DFT results

[r²SCAN+D4] H5As3O10 in P-1: hole conductivity effective mass (directional harmonic mean) = 5.277 m0
[DFT (r2SCAN)] ordered In0.5Ga0.5S in Pmn21: hole conductivity effective mass (directional harmonic mean) = 0.731 m0
[DFT-PBE] CoFeNi in Imm2 (remark: doubtful: it includes the strain energy of another functional's geometry): formation energy from the elements = 0.02 eV/atom
[PET-OMat-S (machine-learned potential)] Ni5Ti in F-43m, neutral Ni-site vacancy (6-fold site), 24-atom supercell, Ni-rich conditions: E_f = 1.25 eV
[DFT-PBEsol] ordered In0.2Ga0.8As0.2P0.8 in I-4: mass density = 4.566 g/cm^3, average distance from each atom to its closest neighbor = 2.382 Å, lattice parameter a = 8.796 Å, lattice parameter c = 5.571 Å, average distance from As to its 4 nearest neighbors = 2.450 Å, average distance from P to its 4 nearest neighbors = 2.402 Å
[DFT (r2SCAN)] GaAlPSb in R3m, neutral Al vacancy, under -2.25% of biaxial strain in the (0001) plane (on the ordered crystal's own axes), 28-atom cell: electronic DOS in a window of about ±0.4 eV centered on the Fermi energy = 0.136 states/eV per atom
[DFT (LDA)] (0001)-oriented D019 Mg3Sn surface, 7.7 Å thin film: average distance from each atom to its closest neighbor = 3.093 Å, slab thickness between the outermost nuclei = 5.174 Å, closest atom–atom distance = 3.088 Å
[DFT-PBEsol] InAl2Sb3 in Cm, neutral Al-on-In antisite, 30-atom cell, from the pure elements: E_f = -0.05 eV
[optB88-vdW] NZr in P63/mmc, Bi replacing Zr, 1 of 18 replaced (remark: doubtful: it includes the strain energy of another functional's geometry): energy of substitution = 7.42 eV
[PBEsol+U] ordered SrZr0.5Ti0.5O3 in I4/m: calculated largest energy gap near the Fermi level = 2.861 eV, calculated occupied-unoccupied gap = 2.861 eV
[LAK] Ge2Pd2Sr in I4/mmm, neutral Ge-site vacancy, simulation box of 25 atoms: electronic DOS in a window of about ±0.4 eV centered on the Fermi energy = 0.487 states/eV per atom
[hybrid DFT (HSE06)] (11-20)-oriented AlBN2 surface in P3m1, 4.3 Å thin film: calculated direct gap E_g,dir = 3.141 eV
[DFT-PBEsol] ordered Hf0.2Zr0.8N in R-3m: electronic DOS in a window of about ±0.4 eV centered on the Fermi energy = 0.322 states/eV per atom
[DFT (r2SCAN)] (0 1 0)-oriented CoFe3 surface in Cmmm, 4.0 Å thin film: magnetic moment per atom = 2.62 μB/atom
[DFT (LDA)] Al2O4Pb in Ama2: average electron effective mass = 0.98 m0
[LAK] (0 1 0)-oriented ordered Si0.5Ge0.5O2 surface in Cmmm, 6.2 Å thin film: calculated direct gap E_g,dir = 3.051 eV
[PBE+D3(BJ)] MoNbS2Se2 in P-6m2, neutral Mo-site vacancy, 24-atom host supercell, chemical potentials taken from the elemental phases: E_f = 5.19 eV
[DFT (r2SCAN)] CSi7 in P-4m2, neutral C-site vacancy, simulation box of 32 atoms: average outward displacement of the defect's nearest neighbors = 0.030 Å, maximum atomic displacement in the host lattice = 0.335 Å
[DFT (r2SCAN)] (0 1 0)-oriented GaN3Sc2 surface in Immm, 8.9 Å thin film (remark: doubtful: it includes the strain energy of another functional's geometry): surface energy σ = 1.09 J/m2
[DFT-PBE] SiGe in P3m1, (11-20) surface, 4.0 Å film, hydrogen-capped: E_vac − E_VBM = 5.04 eV
[DFT-PBEsol] C2SiZr in R3m: hole conductivity effective mass (directional harmonic mean) = 0.772 m0
[PET-OMat-S (machine-learned potential)] Al2NiRu in P4/mmm, neutral Ni-site vacancy, 32-atom host supercell, chemical potentials taken from the elemental phases: E_f = 1.41 eV
[hybrid DFT (HSE06)] ordered Cd0.8Zn0.2Se in I-4m2, P replacing Se (site 1 of 3), with 10% phosphorus (remark: doubtful: the k-mesh, or the interpolation on it, may be too coarse): calculated largest energy gap near the Fermi level = 1.347 eV, total magnetic moment per cell = 0.000 μ_B, largest local magnetic moment (spin contribution) = 0.000 μ_B
[optB88-vdW] Si: maximum zone-centre vibrational frequency of the computational cell = 507.7 cm⁻¹